Calculated properties

* (110)-oriented zincblende SiGe surface, 3.9 Å film, hydrogen-capped: vdW-DF-cx surface energy relative to the bulk and H2 molecules 0.280 J/m²